compound	symmetry	system	method	remark	result
V3B2	P4/mbm	-	HSE03	-	N(E) within ~0.4 eV of E_F 0.287 states/eV per atom
La2RuPd	Fm-3m	-	r2SCAN meta-GGA	-	mean atomic volume 23.4 A^3/atom
Cu4InGaAl2S8	Amm2	-	SevenNet-0 (machine-learned potential)	-	B_0 71 GPa
Pb2CdSnSe4	R3m	(11-20) surface, 8.4 Å film	DFT-LDA	doubtful: it includes the strain energy of another functional's geometry	surface energy per unit area 0.40 J m-2